Crystal, Case, Theory, Remark, Harmonic wavenumber [cm-1]
Si(110) covered with hydrogen except at the reacting site, "band of the wag of NH2 bonded to Si (mixed with the motion of the slab's own bonds; one mode per cell) at the reacting site after the step NH3(g) → NH2* + H* (at two bonded surface atoms (bare Si and bare Si)), simulation cell of 1.3 nm²", PBEsol, the product may have lower forms, 444